Simulation summary

rev-vdW-DF2 gives SiH2I2 on the clean Ti-terminated TiN(111) surface (coverage 1.08 per nm², reacted: split into SiH (on Ti), H (on Ti) and 2 × I (on Ti), 1 Si-H and 2 I-Si bonds opened) a d_min(I_ads-Ti_surf) of 2.77 Å.